Formula; Case; Functional; Remark; Result
IrO2⁺ formation from gaseous IrO2I⁺ by neutral loss of I; -; ωB97M-V//ωB97X-D3(BJ); "not checked against measurements; includes a large, rough spin-orbit shift"; energy of dissociation at 0 K 3.19 eV
α-cristobalite SiO2(101) surface with 4.9 single silanols/nm²; "etch step (*NH)2(*O)SiF + HCl(g) → (*NH)2SiClF + *OH (HCl breaking the Si-O back bond; NH in place of two of the site's O neighbours), lateral cell size: 1.63 nm²"; r2SCAN+rVV10; charges from the smooth valence density; "summed Bader partial charge of the atoms supplied by the gas (transition state) -0.02 e; total Bader charge of the gas-derived atoms in the adsorbed product state -0.09 e"
bare Ir(111) surface; "Cl atom (in Cl3Ge; bonded to Ge) of reacted GeCl4 (split into Cl3Ge (on Ir) and Cl (on Ir)), surface coverage 0.98 nm⁻²"; r2SCAN on r2SCAN+rVV10 geometries; other products may be lower; Q_Bader of Cl (ground state) -0.50 e
bimolecular gas-phase exchange TiCl4 + BH3 → TiHCl3 + BH2Cl; -; ωB97X-D3(BJ); -; "S(products) − S(reactants) at 298 K and 1 bar 30.8 J/(mol K); ΔZPE_rxn -0.4 kJ mol⁻¹"
gaseous Hf(SiH2I)I3; -; ωB97X-D3(BJ); -; permanent electric dipole moment (μ) 2.58 D
amorphous In-Ga-Zn-O (In:Ga:Zn = 1:1:2); Zn atom (bonded to 4 O at 1.88 to 2.04 Å), pristine structure from quench run 3; r2SCAN with semicore states; "such values missed their lab check; a learned potential made the glass"; ⁶⁷Zn quadrupole coupling constant (C_Q) 23.4 MHz
amorphous carbon-doped silicon oxide (SiCOH) with a methyl/Si molar ratio of unity (represented by Si22C22O33H66); reaction Si-O + HBr → Si-Br + H-O of one molecule with one Si-O bond, at one 1.64 Å bond picked for a low transition state, with the attacked Si bonded to O at 1.62, O at 1.64, O at 1.65 and C at 1.84 Å, and the leaving O to 2 Si at an angle of 127° to the bond, at the transition state; r2SCAN+rVV10; the glass is a bond-switching model; "QTAIM charge of the attacked Si center 2.98 e; leaving O Bader charge -1.50 e; Bader charge on the Br atom of the molecule -0.67 e; Bader charge on the transferred H atom 0.64 e"
the gas-phase dissociative electron attachment e⁻ + ZrO(OH) → Zr(OH)⁻ + O; -; r2SCAN-D4//ωB97X-D3(BJ); not checked against measurements; 0 K thermochemical limit for the reaction 7.33 eV